DFT results

Calculations on HfZrGe<sub>2</sub>As<sub>2</sub> in P4mm with PBEsol (remark: without LO-TO splitting) yield a highest optical phonon frequency at Γ of 237 cm-1.